Calculated properties

Crystal & Symmetry & System & Method & Remark & Result \\
\hline
β-tin-type indium monoantimonide & - & under biaxial strain of -1% in the (001) plane & r2SCAN & - & electronic density of states near the Fermi level (within about 0.2 eV) 0.378 states/eV per atom; Fermi-surface average of v$_F$ 12.58 10⁵ m/s; elastic strain energy 1.751 meV/atom; average in-plane stress (tensile positive) -1.129 GPa \\
SbAlP$_2$ & #160 & - & revPBE+D3 & doubtful & electronic density of states near the Fermi level (within about 0.2 eV) 0.086 states/eV per atom \\
Bi$_2$LaBaSb$_2$ & #8 & - & AM05 & - & electronic density of states near the Fermi level (within about 0.2 eV) 0.633 states/eV per atom \\
MnTiBa$_2$Sb$_4$ & #119 & [110], [001] shear strain component = +2.25% & AM05 & doubtful & electronic density of states near the Fermi level (within about 0.2 eV) 0.534 states/eV per atom; near-E$_F$ spin polarization -79.93 %; maximum site-projected spin moment 3.589 μ_B \\
Al$_2$Cd$_4$AgIr & #160 & - & LDA & - & electronic density of states near the Fermi level (within about 0.2 eV) 0.370 states/eV per atom \\
Ga$_3$Ag$_3$TaY & #115 & under biaxial strain of +0.5% in the (110) plane & PBEsol & doubtful & electronic density of states near the Fermi level (within about 0.2 eV) 0.529 states/eV per atom \\
Ga$_3$Ge$_2$ & #127 & in the unit cell of Hf$_3$Ge$_2$ & r2SCAN & doubtful & electronic density of states near the Fermi level (within about 0.2 eV) 0.462 states/eV per atom \\
δ-tungsten mononitride & - & [11-20], [0001] shear strain component = +3.6% & TPSS & - & electronic density of states near the Fermi level (within about 0.2 eV) 0.508 states/eV per atom; Fermi-surface average of v$_F$ 7.005 10⁵ m/s \\
Pt2GeSi & P21/m & - & AM05 & - & electronic density of states near the Fermi level (within about 0.2 eV) 0.246 states/eV per atom \\
Al$_2$Ga & #139 & - & WC & - & electronic density of states near the Fermi level (within about 0.2 eV) 0.401 states/eV per atom \\
MnGa2SnO6 & P-6m2 & - & PBEsol & - & electronic density of states near the Fermi level (within about 0.2 eV) 0.194 states/eV per atom; maximum site-projected spin moment 3.344 μ_B \\
HfH$_2$ (hafnium(II) hydride) & #139 & in the unit cell of TiH$_2$ & r2SCAN & - & electronic density of states near the Fermi level (within about 0.2 eV) 0.185 states/eV per atom \\